Calculated properties

formula	space group	case	functional	Eg (HSE06, α = 35%) [eV]
Zn2FeO3	Cmc21	share: 35	HSE06 with 35% exact exchange	1.71
NaNiF3	Cmcm	share: 35	HSE06 with 35% exact exchange	7.86